Computed values

Compound	Case	Theory	Remark	Result
hydroxylated monoclinic HfO2(-111) with 2.3×10¹⁴ cm⁻² terminal and 2.3×10¹⁴ cm⁻² bridging OH groups	reaction O-H* + Ga(NMe2)3 → O-Ga(NMe2)2* + HNMe2 (first ligand exchange), 1.31 nm² supercell	RPBE//r2SCAN+rVV10	r2SCAN+rVV10 missed its lab check on barriers; the reference surface relaxed to a lower form; the surface rearranged as it relaxed	activation energy from the adsorbed state 0.64 eV; ETS − E(separated reactants) 0.22 eV; ΔE‡_rev (adsorbed products) 1.10 eV; overall reaction barrier, maximum energy rise from any state to a subsequent state, including product desorption 0.64 eV
a-SiO2 (4.1 OH/nm²)	reaction O-H* + O-La(OH)2* → (O)2La(OH)* + H2O (condensation; following O-H* + LaCp3 → O-La(C5H5)2* + CpH and then O-La(C5H5)2* + H2O → O-La(C5H5)(OH)* + CpH and then O-La(C5H5)(OH)* + H2O → O-La(OH)2* + CpH; the grafted La is bonded to two O and three OH of the surface), cell area 1.45 nm²	rev-vdW-DF2//r2SCAN+rVV10	not checked against measurements; one patch of a glass that a learned potential made; other bonds change too	activation barrier from the start of the path 0.03 eV; ΔE‡_rev (adsorbed products → TS) 0.21 eV; effective barrier with desorption included (largest climb from any state to a later one along the reaction path) 0.87 eV
pristine GaAs(110) surface with −3.0% strain applied in the surface plane	reaction AsH3(g) → AsH2* + H* (dissociative adsorption; AsH2 goes to the Ga atom and H to the As atom) at two bonded surface atoms (bare Ga and bare As), 1.27 nm² supercell	HSE06-D3(BJ)//r2SCAN+rVV10	r2SCAN+rVV10 missed its lab check on barriers	activation energy from the adsorbed state 1.27 eV; ETS − E(separated reactants) 0.44 eV; reverse reaction barrier 0.70 eV
hydroxylated (010) surface of β-Ga2O3 with terminal and bridging OH densities of 5.8 and 5.8 nm⁻², respectively	reaction O-SnBr3* + H2O → O-SnBr2(OH)* + HBr (co-reactant's ligand exchange; following O-H* + SnBr4 → O-SnBr3* + HBr; the grafted Sn is bonded to one O and two OH of the surface), 1.37 nm² supercell	rev-vdW-DF2//r2SCAN+rVV10	r2SCAN+rVV10 missed its lab check on barriers; a higher saddle may lie on the way; a lower path may exist; the barrier may be largely the molecule's release from another site; the products lie above the transition state; the saddle covers only part of the step	activation energy from the adsorbed state 1.09 eV; ETS − E(separated reactants) 0.30 eV; overall reaction barrier, maximum energy rise from any state to a subsequent state, including product desorption 1.49 eV
Si(110), with one H on each top Si atom	etch step (*Si)(*SiH)Si(OH)2 + HF(g) → (*Si)SiF(OH)2 + *SiH2 (HF breaking the Si-Si chain bond; once the site has reacted with 1 H2O), 1.25 nm² cell	RPBE//r2SCAN+rVV10	r2SCAN+rVV10 missed its lab check on barriers	activation energy from the adsorbed state 1.72 eV; energy of the transition state with respect to the infinitely separated reactants 1.43 eV; activation energy of the reverse reaction 1.41 eV
SrTiO3 (amorphous)	reaction Ti-O + H2 → Ti-H + H-O of one molecule with one Ti-O bond, at one 1.98 Å bond of the attacked TiO5 unit, selected for low transition-state energy, the leaving O bound to 3 Ti and 1 Sr at 96°, 107° and 156° from the bond	r2SCAN+rVV10	barely checked against measurements; a learned potential made the glass; other bonds change too; probably about 0.2 eV too low, to judge by coupled cluster on molecules; the search is unsure in glasses with a metal; reducing the cations instead may be far more favourable; includes the molecule's move from another atom, where it may react more easily; the attacked bond doesn't fully break	activation energy Ea from the lowest-energy pre-reaction state at the bond 0.43 eV
otherwise clean InAs(110) surface	reaction C2H5* + H* → C2H6(g) (recombinative desorption) at two top atoms that face each other across a trough (In-C2H5 and As-H), 1.57 nm² supercell	rev-vdW-DF2//r2SCAN+rVV10	r2SCAN+rVV10 missed its lab check on barriers	energy barrier 0.81 eV; ΔE‡_rev (adsorbed products) 1.87 eV
clean (111) surface of Al	reaction Cl* + AlMe2* → AlMe2Cl (ligand's removal by a reducing agent's fragment; following AlMe2Cl → AlMe2* + Cl*; the grafted Al is bonded to two Al of the surface), 1.10 nm² supercell	r2SCAN+rVV10	not checked against measurements; no saddle was found	activation energy from the start of the reaction path 0.00 eV; overall reaction barrier, maximum energy rise from any state to a subsequent state, including product desorption 0.92 eV
hydroxylated (111) surface of bixbyite-type In2O3, bearing 3.4 bridging OH groups per square nanometre	reaction OH* + tBuOH → OtBu* + H2O (surface group's replacement), 1.78 nm² supercell	rev-vdW-DF2//r2SCAN+rVV10	not checked against measurements; the barrier may be largely the molecule's release from another site; the product isn't quite the equation's	activation energy from the adsorbed state 0.34 eV; ETS − E(separated reactants) -0.79 eV; ΔE‡_rev (adsorbed products) 0.00 eV; overall reaction barrier, maximum energy rise from any state to a subsequent state, including product desorption 0.85 eV
clean Si0.5Ge0.5(001)-(2×1) surface of a layer commensurate with the silicon lattice (−2.0% in-plane strain)	reaction SiH3CH3(g) → SiH2CH3* + H* (dissociative adsorption; SiH2CH3 goes to the Ge atom and H to the Si atom) at the two atoms of one dimer (bare Si and bare Ge), 2.36 nm² supercell	HSE06-D3(BJ)//r2SCAN+rVV10	r2SCAN+rVV10 missed its lab check on barriers; one random arrangement of the alloy	activation energy from the adsorbed state 0.51 eV; ETS − E(separated reactants) -0.28 eV; reverse reaction barrier 1.74 eV; overall kinetic barrier (largest cumulative energy climb between any state and a later one) 0.51 eV
slab of Ge(111) whose top-layer atoms are each capped with one H	etch step (*Ge)GeH3 + HF(g) → *GeH + GeH3F(g) (HF breaking the last Ge-Ge back bond), cell area 1.25 nm²	HSE06-D3(BJ)//r2SCAN+rVV10 with a ωB97M-V cluster correction	r2SCAN+rVV10 missed its lab check on barriers	activation energy from the adsorbed state 1.95 eV; energy of the transition state with respect to the infinitely separated reactants 1.80 eV; ΔE‡_rev (adsorbed products → TS) 1.88 eV
As2Se3 (amorphous)	reaction Se-Se + H2O → Se-OH + H-Se of one molecule with one Se-Se bond, via the lowest-energy TS located among the bonds studied	rev-vdW-DF2 on r2SCAN+rVV10 geometries	barely checked against measurements; a learned potential made the glass; probably about 0.2 eV too low, to judge by coupled cluster on molecules	activation energy Ea from the lowest-energy pre-reaction state at the bond 1.33 eV